Task: estimate the GGA-PBE result for Fe5F12 [C2/m].
Answer: energy of formation -2.02 eV per atom

In experiments on GeSb2Te4 (R-3m), the formation enthalpy is -79.14 kJ/mol (layered tetradymite-like, 298 K, silver-saturated, extrapolated from 455-505 K, EMF of galvanic cells).
Q: What does vdW-DF3-opt2 give for hexagonal GST-124 [R3̄m, no. 166]?
A: The energy of formation is -0.11 eV per atom.

In experiments on BiOCl (P4/nmm), the formation enthalpy is -366.9 kJ/mol, or -1.268 eV/atom (298.15 K).
Task: estimate the r2SCAN+rVV10 result for tetragonal bismuthyl chloride.
Answer: energy of formation -1.50 eV per atom

Task: estimate the GGA-PBE result for cristobalite-type BPO4 [I-4].
Answer: energy of formation -2.28 eV per atom

Q: What does r2SCAN meta-GGA give for Fe₂Co₄BeAs [P4/mmm, no. 123]?
A: The energy of formation is -0.16 eV per atom.

Q: What does r2SCAN meta-GGA give for Ba₃TiTc₂O₉ [P4/mmm, no. 123]?
A: The energy of formation is -2.75 eV per atom.

Task: estimate the r2SCAN+U result for Li₂CrTiO₄ [Imma, no. 74].
Answer: energy of formation -2.62 eV per atom

Q: What does GGA-PBE give for MnCoP [Pnma, no. 62]?
A: The energy of formation is -0.63 eV per atom.